Calculated properties

formula & case & method & remark & result \\
\hline
dimer-reconstructed Ge(100)-(2×1) surface with each dimer atom capped by one H & etch step (*Ge)2(*GeH)GeH + H2O(g) → (*Ge)(*GeH)GeH(OH) + *GeH (H2O breaking the Ge-Ge back bond), 1.28 nm² supercell & r2SCAN+rVV10 & - & Ge-O separation at the saddle point (bond formed in the reaction) 1.94 Å; Ge-H separation at the saddle point (bond formed in the reaction) 1.84 Å; O-H separation at the saddle point (bond broken in the reaction) 1.18 Å; r‡(Ge-Ge), bond cleaved in the reaction 3.50 Å; minimum possible magnitude of the TS imaginary frequency 555 cm^-1 \\
Si0.5Ge0.5(100)-(2×1), with one H on each dimer atom & etch step (*Ge)2(*SiH)GeH + H2O(g) → (*Ge)2(*SiH)Ge(OH) + H2(g) (H2O replacing H), 1.22 nm² cell & r2SCAN+rVV10 & one random arrangement of the alloy & Ge-O separation at the saddle point (bond formed in the reaction) 3.06 Å; H-H distance at the transition state (a bond that the reaction forms) 0.83 Å; O-H separation at the saddle point (bond broken in the reaction) 1.62 Å; Ge-H separation at the saddle point (bond broken in the reaction) 1.91 Å; minimum possible magnitude of the TS imaginary frequency 380 cm^-1 \\